Calculated properties

compound  space group  system  theory  remark  result  lab value
Al1 Ge1 Mo1  No. 151  -  r2SCAN meta-GGA  -  formation energy -0.26 eV/atom  -
MgCd2ZnAs4  P21  temperature: 600, bands: hse06, carriers: electrons, doping: 19  strained cells' stresses (r2SCAN)  -  P-wave modulus M as provided to AMSET 99 GPa  -
Mo1 Tc1 (10-12) surface  No. 164  -  r2SCAN+rVV10  -  E_surf 3.21 J m-2  -
BiIn2S4  P4/nnc  -  HSE06 hybrid DFT  -  computed band gap 2.70 eV  -
Mn2 O9 Pb1 Si2 Sr1  No. 29  -  r2SCAN+U  -  calculated density 5.23 g/cm³  -
B1 Re1 W1  No. 46  -  r2SCAN meta-GGA  -  net magnetization 0.00 μB/atom  -
Hf2 Pt3 S12 Sn1  No. 12  -  r2SCAN+rVV10  -  formation energy -0.87 eV/atom  -
La1 Ni1 O3  No. 167  -  r2SCAN meta-GGA  -  calculated density 7.24 g/cm³; ΔE vs. competing phases -65 meV per atom; atomisation energy per atom 5.91 eV/atom; DOS at EF 0.12 per eV per atom  density = 7.219 g/cm³ (rhombohedral)
ordered Cd0.5Zn0.5I2  No. 110  -  r2SCAN meta-GGA  -  incompressibility 6 GPa  -
Bi1 Pb1 Te4  No. 166  -  r2SCANh  -  computed smallest direct band-gap energy Eg,dir 0.82 eV; calculated density 7.17 g/cm³; ΔE vs. competing phases 44 meV per atom  -
baddeleyite (ZrO2)  -  -  Boltzmann equation in r2SCAN  -  Wigner coherence term as a fraction of the total lattice thermal conductivity at 300 K (r2SCAN, Boltzmann transport) 4.36 %; anisotropy factor κ_lat(max)/κ_lat(min) at T = 300 K from the BTE with the r2SCAN meta-GGA 1.34; lowest directional κL at 300 K (r2SCAN, phonon BTE) 8.69 W m-1 K-1; r2SCAN Boltzmann-equation mean phonon linewidth relative to frequency at 300 K 1.59 %; average lattice thermal conductivity at 300 K (r2SCAN) 10.26 W m-1 K-1  thermal conductivity = 7.1 W/(m K) (monoclinic, ceramic, 298 K, undoped)
Nb3 O1 Zr1  No. 129  -  r2SCAN meta-GGA  -  calculated density 8.13 g/cm³; ΔE vs. competing phases 82 meV per atom; atomisation energy per atom 6.65 eV/atom; DOS at EF 0.90 per eV per atom  -
corundum-type Mg4Nb2O9  -  -  r2SCAN meta-GGA  -  incompressibility 160 GPa  -
Cu1 Li2 Sb1  No. 63  -  Boltzmann equation in the hybrid HSE06  without scattering by electrons; metallic, and in good metals electrons carry most of the heat; the lattice part leaves out scattering by electrons, so may be too high  HSE06 Boltzmann-transport lattice thermal conductivity anisotropy (highest/lowest direction) at 300 K 2.30; smallest principal value of the HSE06 BTE lattice thermal conductivity tensor at 300 K 1.89 W m-1 K-1; average κL at 300 K (HSE06, BTE) 2.73 W m-1 K-1  -
Ag1 Au2 Cu1 Si2 Te8 Zn2  No. 3  -  r2SCAN meta-GGA  -  r2SCAN-BTE phonon thermal conductivity at 300 K, maximised over all directions 0.42 W m-1 K-1; isotopically pure average lattice thermal conductivity at 300 K (r2SCAN, BTE) 0.37 W m-1 K-1; four-phonon scattering fraction for heat-carrying modes at 300 K from the Boltzmann transport equation with r2SCAN 27.9 %; phonon mean free path at which the normalized cumulative κL reaches 0.5 (BTE with r2SCAN, T = 300 K) 3.5 nm; lattice contribution to the thermal conductivity along a at 300 K (Boltzmann transport, r2SCAN functional) 0.42 W m-1 K-1; BTE-calculated b-direction phonon thermal conductivity κph at 300 K in r2SCAN 0.31 W m-1 K-1  -
HgAsP  R3m  -  HSE06, with r2SCAN's spin-orbit correction  -  computed photodiode band gap 0.83 eV  -